Computed values

amorphous oxide with a metal composition of In:Ga:Zn = 3:1:1, O atom (bonded to 3 In and 1 Ga; 3.96 Å from the defect) at an O vacancy holding one H (charge -1; as H on metal; the missing O was bonded to 2 In and 2 Zn; nearest metals Zn at 1.9 Å, In at 2.2 Å, In at 2.3 Å, Zn at 2.3 Å and Zn at 3.0 Å)
functional: LAK on r2SCAN geometries
remark: such values missed their lab check; a learned potential made the glass; it may ionize in a larger cell; metals trap two of the electrons, and in HSE06 such forms are almost never as stable as charge +1
¹⁷O QCC (C_Q): 3.06 MHz